crystal; theory; remark; lg(k_fwd/s⁻¹) at 200 °C; lg(k_fwd/s⁻¹) at 300 °C; lg(k_fwd/s⁻¹) at 400 °C; log₁₀(k_−1/s⁻¹), reverse step, per site with θ = 1 for each reacting adsorbate, T = 300 °C
reaction Ru(EtCp)* → Ru(cyclo[C(CHCH3)CHCHCHCH])* + H* on Ru(0001); harmonic transition-state theory on rev-vdW-DF2; this method missed its lab check on barriers; 6.3; 7.3; 8.1; 5.7
Mo(PF3)3(ads) → Mo(PF3)2(ads) + PF3(ads) on Mo(110); harmonic transition-state theory on r²SCAN+rVV10//rev-vdW-DF2; "the same calculation in rev-vdW-DF2 missed its lab check on barriers; the saddle is mainly another motion than the bond's breaking"; 7.7; 8.6; 9.3; -0.8